Calculated properties

At the r2SCAN meta-GGA level, Hf4ZrTi (P-6m2) shows an average volume per atom of 21.5 Å³ per atom.